## m-zirconium(IV) oxide, pair made of Y substituting for Zr and Sc substituting for Zr
HSE06 hybrid DFT results
remark: the host may rearrange around Sc_Zr–Y_Zr(0)
metastable charge-state transition level (0/-) referenced to the VBM: 1.79 eV
metastable charge-state transition level (0/-) under the CBM: 3.42 eV

## baddeleyite-type hafnium(IV) oxide, pair made of Sr substituting for Hf and Ca substituting for Hf
r2SCAN meta-GGA results
metastable charge-state transition level (3-/4-) referenced to the VBM: 1.28 eV

## sapphire (aluminum(III) oxide), pair made of Zr substituting for Al and C substituting for Al
HSE06 hybrid DFT results
metastable charge-state transition level (2+/+) referenced to the VBM: 4.34 eV
metastable charge-state transition level (2+/+) under the CBM: 3.77 eV

## monoclinic gallium sesquioxide, pair made of Ge substituting for Ga and C substituting for O
r2SCAN meta-GGA results
metastable charge-state transition level (4+/3+) referenced to the VBM: 0.57 eV
metastable charge-state transition level (3+/2+) referenced to the VBM: 1.14 eV
metastable charge-state transition level (2+/+) referenced to the VBM: 0.53 eV

## 4H-SiC in P63mc, Al on Si's site next to interstitial F
r2SCAN meta-GGA results
metastable charge-state transition level (0/-) referenced to the VBM: 1.60 eV
metastable charge-state transition level (-/2-) referenced to the VBM: 0.77 eV